{"compound": "W(cyclo[CCHCHCHCHCH])(C6H6) adsorbed on Si-terminated tetragonal WSi2(112)", "method": "rev-vdW-DF2", "shortest W–Si bond length between adsorbate and surface [angstrom]": 2.49, "shortest W(adsorbate)–W(surface) bond length [angstrom]": 3.16, "shortest C–Si bond length between adsorbate and surface [angstrom]": 2.08, "max. C-C bond length (adsorbate) [angstrom]": 1.48, "largest W-C bond length inside the adsorbate [angstrom]": 2.57}